Simulation summary

1. clean (111) surface of copper, surface Cu atom (bonded to 9 Cu, and to Si of the adsorbate; level with the adsorbate-free surface's top heavy atom; one of 2 alike) beside reacted SiMe2Cl2 (split into C2H6ClSi (on Cu) and Cl (on Cu)), adsorbed at an areal density of 1.14/nm²: r²SCAN+rVV10 (remark: other products may be lower) minimum Cu–Cu bond length 2.47 angstrom, largest bonded Cu–Cu distance 2.54 angstrom, Cu–Si bond length to the adsorbate 2.50 angstrom